r2SCAN predicts that an O atom (bonded to 2 In, 1 Ga and 1 Zn; 3.33 Å from the defect) at an O vacancy (charge 0; the missing O was bonded to 3 In and 1 Ga; nearest metals In at 1.4 Å, Ga at 2.1 Å, In at 2.3 Å, In at 2.6 Å and Zn at 3.3 Å) in non-crystalline In–Ga–Zn oxide with [In]:[Ga]:[Zn] = 3:2:1 (remark: not checked against measurements; a learned potential made the glass; it may ionize in a larger cell; with the core hole its sign may differ) has an O 1s BE shift (initial state only) vs. mean O BE of the defect-free film of 0.22 eV and an initial-state O 1s core-level binding energy shift relative to the same atom in the defect-free structure of 0.06 eV.